Computed values

Compound, Space group, Case, Functional, Remark, Result
tetragonal Y6Ga2CN, P4/mmm, superlattice period 2 + 2, MVS, -, DOS within ~0.4 eV of EF 0.284 states/eV per atom
orthorhombic SnGeSe4, P2221, superlattice period 2 + 2, r²SCAN, -, mean interatomic distance between tin and its 4 nearest neighbouring atoms 2.548 Å
MnCr, Pm-3m, 1 + 1 superlattice, r²SCAN, doubtful, net magnetic moment μ 0.35 Bohr magnetons per atom
rhombohedral Ag2AlGaO4, R-3m, superlattice period 2 + 2, MACE-MPA-0 (machine-learned potential), -, mean atomic volume 12.0 Å³/atom
IrSnS, P21/c, -, HSE, -, ΔHf -0.56 eV/atom
tetragonal HfTiV6, P4mm, superlattice period 1 + 1, r²SCAN, -, DOS within ~0.4 eV of EF 1.534 states/eV per atom
rhombohedral Ba4Pt2CuAu, R3m, superlattice period 1 + 1, rVV10, doubtful: it includes the strain energy of another functional's geometry, ΔHf -0.54 eV/atom
PbSn2S2Se, Cmc21, -, mBJ, -, hole eff. mass (directional harmonic avg.) 0.363 m_e
monoclinic Sc4Mn2Fe2Si3Ge, Pm, superlattice period 4 + 4, r²SCAN, -, mean interatomic distance between manganese and its 4 nearest neighbouring atoms 2.524 Å; mean interatomic distance between iron and its 4 nearest neighbouring atoms 2.514 Å
SnAt2, -, 2D form, DFT-LDA, -, ionization energy 5.55 eV
monoclinic MgZn3Hg2S2Se4, Cm, -, GGA-PBEsol, -, mean atomic volume 23.9 Å³/atom
monoclinic CoPdPt6Ge4, Pm, -, optB88-vdW, doubtful: it includes the strain energy of another functional's geometry, ΔHf -0.25 eV/atom